Calculated properties

Q: What does hybrid DFT (HSE06) give for a Ga dangling bond (backed by three N) with Ge in place of the Ga near the interface of Si3N4 on the polar faces of GaN (0.6 Å into the GaN from interface 1, the Ga face, (0001), of GaN against Si3N4) (remark: one site in one model; a hybrid's energy for a metal is a doubtful reference; not checked against measurements)?
A: The passivation reaction energy (negative if exothermic) exchanging atoms with Ge and α-Ga (Fermi level at mid-gap of GaN) is 1.03 eV.